Q: What does HSE06 give for Sr3In2O6 (space group I4/mmm, No. 139) ((001) plane strained biaxially by +1.5%)?
A: The computed bandgap energy is 2.09 eV.

Q: What does HSE06 give for Zr3O (space group R-3c) (+1.5% uniaxial strain along [11-20])?
A: The computed bandgap energy is 0.00 eV.

Q: What does HISS give for NaAc2FeO6 (space group Fm-3m, No. 225) (remark: not the ground state)?
A: The computed bandgap energy is 3.03 eV.

Task: estimate the r²SCAN+rVV10 result for Na4CuP2 (space group R-3m).
Answer: computed bandgap energy 0.00 eV

Task: estimate the HSE12 result for ScSbS (space group P4/nmm, No. 129) (uniaxial strain ∥ [001]: +3%).
Answer: computed bandgap energy 0.00 eV

Q: What does PBEsol give for CuCoSnSe4 (space group Imma) (+2% biaxial strain in the (001) plane)?
A: The computed bandgap energy is 0.00 eV.

Task: estimate the HSE06 result for NiAl2S4 (space group C2/m, No. 12) (remark: not the ground state; doubtful).
Answer: computed bandgap energy 0.00 eV

Q: What does LDA give for Ba2TlSbO6 (space group P4/mmm, No. 123)?
A: The computed bandgap energy is 0.00 eV.

Task: estimate the r²SCAN+SOC result for Mg3Ag4Al (space group I4/mmm, No. 139) (constrained to the Mg3Pd4Al lattice).
Answer: computed bandgap energy 0.00 eV

Task: estimate the LDA result for In2STe2 (space group C2/m, No. 12).
Answer: computed bandgap energy 1.13 eV

Task: estimate the HSE06 result for Ti5Co2 (space group C2/c, No. 15) (uniaxial strain ∥ [010]: +2%).
Answer: computed bandgap energy 0.00 eV

Task: estimate the HSE06+D3 result for ZrMo2O8 (space group P-3m1, No. 164) (uniaxial strain ∥ [1-100]: +1%).
Answer: computed bandgap energy 4.72 eV